First-principles data

Crystal, Symmetry, Case, Functional, Calculated band gap [eV]
pyrite-type CdSe₂, -, -, HSE, 1.5
Bi₂Na₂SO₃, Imm2, -, PBE+D3(BJ), 1.6
PbGe₂SiO₈, Imm2, under an applied pressure of 4 GPa, GGA-PBE, 1.4
Sn2GeSiO8, P-4m2, -, HSE06@PBE, 4.4